Simulation summary

When Mn3Ga2Br8 [C2/m] is calculated with r2SCAN+U+rVV10 shifted to the HSE06 gap, the lowest photon energy with direct absorption coefficient α_dir ≥ 1 μm⁻¹ is 4.00 eV, the calculated absorption onset relative to the band gap is 0.16 eV, the lowest photon energy with direct absorption coefficient α_dir ≥ 10 μm⁻¹ is 4.26 eV, the direct optical absorption coefficient α at λ = 589 nm is 0.00 per μm and the ideal solar conversion efficiency of a 0.5 micron thick PV cell without phonon-assisted absorption is 0.0 %.
We ran r2SCAN+U shifted to the HSE06 gap on SrCr₂O₄ [P2₁/m, monoclinic] and found that its lowest photon energy with direct absorption coefficient α_dir ≥ 1 μm⁻¹ is 4.17 eV, its calculated absorption onset relative to the band gap is 0.15 eV, its lowest photon energy with direct absorption coefficient α_dir ≥ 10 μm⁻¹ is 4.32 eV, its direct optical absorption coefficient α at λ = 589 nm is 0.00 per μm and its ideal solar conversion efficiency of a 0.5 micron thick PV cell without phonon-assisted absorption is 0.0 %.
When K₂Cd₃Br₈ [C2/m, monoclinic] is calculated with r2SCAN+rVV10 shifted to the HSE06 gap, the lowest photon energy with direct absorption coefficient α_dir ≥ 1 μm⁻¹ is 4.40 eV, the calculated absorption onset relative to the band gap is 0.23 eV, the lowest photon energy with direct absorption coefficient α_dir ≥ 10 μm⁻¹ is 5.10 eV, the direct optical absorption coefficient α at λ = 589 nm is 0.00 per μm and the ideal solar conversion efficiency of a 0.5 micron thick PV cell without phonon-assisted absorption is 0.0 %.
When BaAg₂PbCl₆ [R3, rhombohedral] is calculated with r2SCAN+rVV10 shifted to the HSE06 gap, the lowest photon energy with direct absorption coefficient α_dir ≥ 1 μm⁻¹ is 4.35 eV, the calculated absorption onset relative to the band gap is 0.37 eV, the lowest photon energy with direct absorption coefficient α_dir ≥ 10 μm⁻¹ is 5.09 eV, the direct optical absorption coefficient α at λ = 589 nm is 0.00 per μm and the ideal solar conversion efficiency of a 0.5 micron thick PV cell without phonon-assisted absorption is 0.0 %.